DFT results

Q: What does harmonic transition-state theory on optB88-vdW//rev-vdW-DF2 give for splitting of BHOH* into co-products BH* and OH* on the (321) face of molybdenum (remark: the same calculation in rev-vdW-DF2 missed its lab check on barriers)?
A: The decadic logarithm of the forward rate coefficient in s⁻¹ at 200 °C is 8.9, the decadic logarithm of the forward rate coefficient in s⁻¹ at 300 °C is 9.6, the decadic logarithm of the forward rate coefficient in s⁻¹ at 400 °C is 10.1 and the base-10 logarithm of the per-site reverse rate constant in s⁻¹ at 300 °C and unit coverages is 3.7.

Q: What does harmonic transition-state theory on rev-vdW-DF2 give for Mo(NH2)Cl4* → MoCl4* + NH2* on the Mo/N-terminated β-Mo2N(001) surface (remark: this method missed its lab check on barriers)?
A: The decadic logarithm of the forward rate coefficient in s⁻¹ at 200 °C is 4.1, the decadic logarithm of the forward rate coefficient in s⁻¹ at 300 °C is 5.7, the decadic logarithm of the forward rate coefficient in s⁻¹ at 400 °C is 6.8 and the base-10 logarithm of the per-site reverse rate constant in s⁻¹ at 300 °C and unit coverages is 3.4.

Task: estimate the harmonic transition-state theory on RPBE//rev-vdW-DF2 result for the reaction Ru(dmpd)2* → Ru(CH3C(CH)CHC(CH2)CH3)(dmpd)* + H* on Ru(0001) precovered with 3.8 NH per nm² (1.59 nm² cell, dmpd: 2,4-dimethylpentadienyl) (remark: the barrier may be too low, as DFT didn't follow the whole path; may be too fast, as any rise to the separated fragments isn't counted; the reactant is unbound in this method, so this means little).
Answer: decadic logarithm of the forward rate coefficient in s⁻¹ at 200 °C 4.3, decadic logarithm of the forward rate coefficient in s⁻¹ at 300 °C 5.8 and decadic logarithm of the forward rate coefficient in s⁻¹ at 400 °C 6.9

Task: estimate the harmonic transition-state theory on r2SCAN+rVV10//rev-vdW-DF2 result for C2H6* → C2H5* + H* on Ni(111) (remark: the same calculation in rev-vdW-DF2 missed its lab check on barriers).
Answer: decadic logarithm of the forward rate coefficient in s⁻¹ at 200 °C 4.5, decadic logarithm of the forward rate coefficient in s⁻¹ at 300 °C 5.7, decadic logarithm of the forward rate coefficient in s⁻¹ at 400 °C 6.5, base-10 logarithm of the per-site reverse rate constant in s⁻¹ at 300 °C and unit coverages 6.1 and log10 of the reactive sticking probability at 300 °C -5.8

Task: estimate the harmonic transition-state theory on r2SCAN+rVV10//rev-vdW-DF2 result for N(CH3)2* + SiH2* formation from SiH2N(CH3)2* on the (210) plane of TiSi with a terminating Si layer (unit cell edges b < c < a) (remark: the same calculation in rev-vdW-DF2 missed its lab check on barriers).
Answer: decadic logarithm of the forward rate coefficient in s⁻¹ at 200 °C 3.6, decadic logarithm of the forward rate coefficient in s⁻¹ at 300 °C 5.4, decadic logarithm of the forward rate coefficient in s⁻¹ at 400 °C 6.6 and base-10 logarithm of the per-site reverse rate constant in s⁻¹ at 300 °C and unit coverages 9.1

Q: What does harmonic transition-state theory on r2SCAN+rVV10//rev-vdW-DF2 give for the reaction AlH(N(CH3)2)2* → Al(N(CH3)2)2* + H* on Al-terminated Al3Ta(110) (remark: the same calculation in rev-vdW-DF2 missed its lab check on barriers; no saddle was found on the path)?
A: The decadic logarithm of the forward rate coefficient in s⁻¹ at 200 °C is 5.1, the decadic logarithm of the forward rate coefficient in s⁻¹ at 300 °C is 6.7, the decadic logarithm of the forward rate coefficient in s⁻¹ at 400 °C is 7.8 and the log10 of the reactive sticking probability at 300 °C is 0.0.

Q: What does harmonic transition-state theory on r2SCAN+rVV10//rev-vdW-DF2 give for NHCHCHN* → NCHCHN* + H* on Al/Ni-terminated NiAl(110) (remark: the same calculation in rev-vdW-DF2 missed its lab check on barriers)?
A: The decadic logarithm of the forward rate coefficient in s⁻¹ at 200 °C is 3.4, the decadic logarithm of the forward rate coefficient in s⁻¹ at 300 °C is 5.0, the decadic logarithm of the forward rate coefficient in s⁻¹ at 400 °C is 6.2 and the base-10 logarithm of the per-site reverse rate constant in s⁻¹ at 300 °C and unit coverages is 2.3.

Q: What does harmonic transition-state theory on r2SCAN+rVV10//rev-vdW-DF2 give for the reaction CCO* → CO* + C* on Ir(111) (remark: the same calculation in rev-vdW-DF2 missed its lab check on barriers)?
A: The decadic logarithm of the forward rate coefficient in s⁻¹ at 200 °C is 8.8, the decadic logarithm of the forward rate coefficient in s⁻¹ at 300 °C is 9.4, the decadic logarithm of the forward rate coefficient in s⁻¹ at 400 °C is 9.9 and the base-10 logarithm of the per-site reverse rate constant in s⁻¹ at 300 °C and unit coverages is 0.8.

Task: estimate the harmonic transition-state theory on optB88-vdW//rev-vdW-DF2 result for CH3CH* → CH2CH* + H* on Rh(211) (remark: the same calculation in rev-vdW-DF2 missed its lab check on barriers).
Answer: decadic logarithm of the forward rate coefficient in s⁻¹ at 200 °C 8.9, decadic logarithm of the forward rate coefficient in s⁻¹ at 300 °C 9.5, decadic logarithm of the forward rate coefficient in s⁻¹ at 400 °C 10.0 and base-10 logarithm of the per-site reverse rate constant in s⁻¹ at 300 °C and unit coverages 7.5

Task: estimate the harmonic transition-state theory on optB88-vdW//rev-vdW-DF2 result for the reaction Cu(P(CH3)3)* → Cu* + P(CH3)3* on Al-terminated θ-CuAl2(001) (remark: the same calculation in rev-vdW-DF2 missed its lab check on barriers).
Answer: decadic logarithm of the forward rate coefficient in s⁻¹ at 200 °C 5.0, decadic logarithm of the forward rate coefficient in s⁻¹ at 300 °C 6.3 and decadic logarithm of the forward rate coefficient in s⁻¹ at 400 °C 7.3

Q: What does harmonic transition-state theory on optB88-vdW//rev-vdW-DF2 give for the reaction SiHOH* → SiOH* + H* on Si-terminated Mo3Si(110) (remark: the same calculation in rev-vdW-DF2 missed its lab check on barriers)?
A: The decadic logarithm of the forward rate coefficient in s⁻¹ at 200 °C is 9.7, the decadic logarithm of the forward rate coefficient in s⁻¹ at 300 °C is 10.3 and the decadic logarithm of the forward rate coefficient in s⁻¹ at 400 °C is 10.8.

Q: What does harmonic transition-state theory on RPBE//rev-vdW-DF2 give for the reaction iPr-dad* → CH3CH(CH3)NCHCNCH(CH3)CH3* + H* on Si-terminated CoSi2(111) (iPr-dad: 1,4-diisopropyl-1,4-diazabutadiene) (remark: the barrier may be too low, as DFT didn't follow the whole path)?
A: The decadic logarithm of the forward rate coefficient in s⁻¹ at 200 °C is 13.0, the decadic logarithm of the forward rate coefficient in s⁻¹ at 300 °C is 13.1, the decadic logarithm of the forward rate coefficient in s⁻¹ at 400 °C is 13.1, the base-10 logarithm of the per-site reverse rate constant in s⁻¹ at 300 °C and unit coverages is 6.7 and the log10 of the reactive sticking probability at 300 °C is -5.9.

Q: What does harmonic transition-state theory on RPBE//rev-vdW-DF2 give for the reaction Ni(dmap)2* → Ni(CH3N(CH3)CHCH(CH3)O)(dmap)* + H* on Ni/Si-terminated NiSi(111) (dmap: 1-dimethylamino-2-propoxide) (remark: the surface itself rearranges; DFT didn't follow the whole path)?
A: The decadic logarithm of the forward rate coefficient in s⁻¹ at 200 °C is -7.7, the decadic logarithm of the forward rate coefficient in s⁻¹ at 300 °C is -4.1, the decadic logarithm of the forward rate coefficient in s⁻¹ at 400 °C is -1.6, the base-10 logarithm of the per-site reverse rate constant in s⁻¹ at 300 °C and unit coverages is -21.2 and the log10 of the reactive sticking probability at 300 °C is -19.6.

Task: estimate the harmonic transition-state theory on optB88-vdW//rev-vdW-DF2 result for the reaction Si2H6* + I* → SiH3SiH2* + HI* on Si-terminated TaSi2(10-12) precovered with 6.5 I per nm² (1.53 nm² cell) (remark: the same calculation in rev-vdW-DF2 missed its lab check on clean surfaces' barriers; the surface itself rearranges; an adsorbed state may be short-lived; the barrier may be too high, as the path starts above the reactants' lowest state; the layer rearranges into a higher form than its reference, and a lower one may exist; the search may have missed a lower arrangement of the layer; only an estimate, as no saddle converged).
Answer: log10(k_f/s⁻¹) at 200 °C, per site at unit coverages -19.9, log10(k_f/s⁻¹) at 300 °C, per site at unit coverages -14.7, log10(k_f/s⁻¹) at 400 °C, per site at unit coverages -11.0 and base-10 logarithm of the per-site reverse rate constant in s⁻¹ at 300 °C and unit coverages -7.1

Task: estimate the harmonic transition-state theory on rev-vdW-DF2 result for the reaction cyclo[CH(SiH2)CHCHCHCH]* → (Cp)* + SiH2* on Si-terminated hexagonal MoSi2(10-11) (remark: this method missed its lab check on barriers; no saddle was found on the path).
Answer: decadic logarithm of the forward rate coefficient in s⁻¹ at 200 °C 5.4, decadic logarithm of the forward rate coefficient in s⁻¹ at 300 °C 7.2, decadic logarithm of the forward rate coefficient in s⁻¹ at 400 °C 8.4 and base-10 logarithm of the per-site reverse rate constant in s⁻¹ at 300 °C and unit coverages 8.2

Task: estimate the harmonic transition-state theory on optB88-vdW//rev-vdW-DF2 result for the reaction WCl6* + SiI3* → WCl5* + SiClI3* on the Si-terminated tetragonal WSi2(112) surface (remark: the same calculation in rev-vdW-DF2 missed its lab check on barriers; only an estimate, as no saddle converged; further bonds break past the saddle).
Answer: log10(k_f/s⁻¹) at 200 °C, per site at unit coverages -0.3, log10(k_f/s⁻¹) at 300 °C, per site at unit coverages 1.9 and log10(k_f/s⁻¹) at 400 °C, per site at unit coverages 3.5